Calculated properties

Task: estimate the harmonic transition-state theory on rev-vdW-DF2 result for SiH3N(CH3)2(ads) → N(CH3)2(ads) + SiH3(ads) on C54-phase TiSi2(111) with Si termination (remark: this method missed its lab check on barriers; only an estimate, as no saddle converged).
Answer: log10 of the forward rate coefficient in s⁻¹ at 200 °C 8.8, log10 of the forward rate coefficient in s⁻¹ at 300 °C 9.5, log10 of the forward rate coefficient in s⁻¹ at 400 °C 9.9, log10 of the reverse rate constant in s⁻¹ at 300 °C, per site at unit coverages 9.1 and common logarithm of the reaction probability per molecule striking the surface from the gas at 300 °C -0.3